Crystal, Symmetry, measured, Functional, Result
ZnTl3Cl5, I4/mcm, -, r2SCAN+rVV10, theoretical density 5.81 g cm⁻³; formation energy with respect to competing phases -9 meV per atom; cohesive energy per atom 3.02 eV atom⁻¹
Sc2AlSb3O12, P21/c, -, r2SCAN+rVV10, theoretical density 5.54 g cm⁻³; formation energy with respect to competing phases 20 meV per atom; cohesive energy per atom 5.57 eV atom⁻¹
Os2Sc3BaGe, P4/nmm, -, r2SCAN meta-GGA, theoretical density 7.88 g cm⁻³; formation energy with respect to competing phases 29 meV per atom; cohesive energy per atom 5.47 eV atom⁻¹; DOS(EF) 0.55 per eV per atom
BiTaO4, Pnna, BiTaO4 (phase not stated): density 9.149 g/cm³ (from XRD lattice parameters), r2SCAN meta-GGA, theoretical density 9.05 g cm⁻³; formation energy with respect to competing phases -31 meV per atom; cohesive energy per atom 5.99 eV atom⁻¹
CoTaAs, Pnma, -, r2SCAN meta-GGA, theoretical density 12.66 g cm⁻³; formation energy with respect to competing phases 66 meV per atom; cohesive energy per atom 5.53 eV atom⁻¹; DOS(EF) 0.40 per eV per atom
half-Heusler yttrium platinum antimonide, -, -, r2SCAN+rVV10, theoretical density 9.55 g cm⁻³; cohesive energy per atom 5.76 eV atom⁻¹
TiGa4Sc2CdO12, P-1, -, r2SCAN meta-GGA, theoretical density 5.07 g cm⁻³; formation energy with respect to competing phases 31 meV per atom; cohesive energy per atom 5.58 eV atom⁻¹
ReCa9O9, P4/mmm, -, r2SCAN meta-GGA, theoretical density 4.38 g cm⁻³; formation energy with respect to competing phases 71 meV per atom; cohesive energy per atom 5.71 eV atom⁻¹; DOS(EF) 0.04 per eV per atom